Simulation summary

We ran rVV10 on C8H8BrNSe2 (P21) (remark: doubtful) and found that its m_h* (harmonic average over directions) is 4.263 m_e.